compound, case, method, remark, 3D O vacancy migration barrier [eV]
wolframite NiWO4, "ion: O, by: vacancy, directions: 3", "r2SCAN+U (on a learned potential's structures, which DFT didn't relax again where its forces were small, with any size correction from that potential's own relaxations)", here with no correction for the supercell's size, 2.55